| Compound | Symmetry | Functional | Remark | Magnetization M [Bohr magnetons per atom] |
|---|---|---|---|---|
| LaOSe | Cmce | HSE06 | - | 0.0 |
| Rb3Li2CuMg2ZnTeS5 | No. 44 | r2SCAN+rVV10 | - | 0.0 |
| TmLuCl6 | C2/c | r²SCAN | 4f moments left out | 0.0 |
| Ta2TeSe2 | No. 11 | r²SCAN | - | 0.0 |
| Ti22N29 | C2/m | r²SCAN | - | 0.0 |
| AuSbP2 | No. 122 | r²SCAN | - | 0.0 |
| Lu7ScHf6N14 | No. 1 | r²SCAN | - | 0.0 |
| Ru2Pt | P-3m1 | r²SCAN | - | 0.0 |